formula & case & theory & remark & result \\
\hline
surface obtained by adding 11.2 H atoms per nm² to the bare (100) face of TiN & recoil ejection of TiH from the surface, kick along the outward normal to the group TiH as a whole, which has 4 Ti-N and 1 Ti-H bonds to the surface and whose Ti lies 2.67 Å below the highest atom, 0.71 nm² cell at 0 K & r2SCAN molecular dynamics & not checked against measurements & outward kinetic energy left to the TiH once it has escaped (estimated after a recoil of 8.857 eV) 0.13 eV; outward kinetic energy left to the TiH once it has escaped (estimated after a recoil of 9.344 eV) 0.64 eV; outward kinetic energy left to the TiH once it has escaped (estimated after a recoil of 11.42 eV) 2.69 eV \\
a-InZnO (In:Zn = 5:1) & In atom (bonded to 6 O; to 5 O without the defect; 3.65 Å from the defect) at an O vacancy (charge +2; the missing O was bonded to 4 In; nearest metals In at 1.8 Å, In at 2.4 Å, In at 2.9 Å, In at 3.0 Å and Zn at 3.2 Å) & r2SCAN & such values missed their lab check, which had only other elements; a learned potential made the glass & quadrupole coupling C_Q of ¹¹⁵In -252 MHz; field-gradient asymmetry η 0.62 \\
adsorbed CO on clean ZrN(100) & coverage 0.73 per nm², intact & rev-vdW-DF2 & the same calculation in r2SCAN+rVV10 missed its lab check; the program warned about an electronic state & adsorption energy (negative if bound) -1.06 eV \\
a-GaZnO (Ga:Zn = 1:2) & Zn atom (bonded to 4 O at 1.90 to 2.17 Å), defect-free, quenched sample 5 & r2SCAN with semicore states & such values missed their lab check; a learned potential made the glass & quadrupole coupling C_Q of ⁶⁷Zn -28.7 MHz \\
non-crystalline In–Ga–Zn oxide with [In]:[Ga]:[Zn] = 5:1:6 & O atom (bonded to 1 In and 3 Zn at 1.96 to 2.12 Å), defect-free, quenched sample 5 & r2SCAN with semicore states & such values missed their lab check; a learned potential made the glass & quadrupole coupling C_Q of ¹⁷O 2.09 MHz \\
h-BN & substitutional Be impurity at the B site neighboring a N-on-B antisite, at the measured lattice, charge 0, spin 1/2, about Cs symmetry & DD-PBE0 on HSE06 geometries & - & net spin on all the B atoms 0.11 electrons; net spin on all the Be atoms 0.01 electrons; net spin on all the N atoms 0.88 electrons \\
surface reaction cyclo[CH(CH₃)CH₂CH₂CH₂CH₂](ads) → cyclo[C(CH₃)CH₂CH₂CH₂CH₂](ads) + H(ads) on Rh(100) & - & harmonic transition-state theory on r2SCAN+rVV10//rev-vdW-DF2 & the same calculation in rev-vdW-DF2 missed its lab check on barriers & log10 of the forward rate constant in s⁻¹ (200 °C) 8.0; log10 of the forward rate constant in s⁻¹ (300 °C) 8.8; log10 of the forward rate constant in s⁻¹ (400 °C) 9.3; log10 of the backward rate constant in s⁻¹ (300 °C, per site at unit coverages) 6.1; log10 of the reaction probability per collision from the gas (300 °C) -0.1 \\
bare β-Ga2O3(010) & Br atom (bonded to 2 Ga of the surface) of reacted HBr (split into Br (on Ga) and H (on O)), coverage 0.73 per nm² & HSE06 ΔSCF on r2SCAN+rVV10 geometries & its lab check passed, but had no case like this; the surface is metastable, as it has a lower form; other products may be lower & core-level Br 3d5/2 binding energy (from the vacuum level of the adsorbate-free surface, calibrated to one measured line) 75.77 eV \\